Q: What does r2SCAN give for a substitutional Zn impurity at the Ga site (Zn_Ga) (next to 1 Ga, 1 S and 2 Te) in a sheet of ordered GaTe₀.₅S₀.₅ (1 out of 16) (remark: doubtful)?
A: The ionization energy is 5.58 eV.

Task: estimate the LDA result for ZrSe₂I₂ (C2/m).
Answer: mean electron effective mass 0.91 m_e